Computed values

| Crystal | Space group | Case | Method | ΔH relative to Pnma [meV atom⁻¹] |
|---|---|---|---|---|
| magnesium orthosilicate (Mg₂SiO₄) | Pbam, #55 | at 7.5 GPa | DFT-PBE | 107.6 |
| palladium monosilicide (PdSi) | Pmmn, #59 | at 1.5 GPa | PET-OMat-S (machine-learned potential) | 28.53 |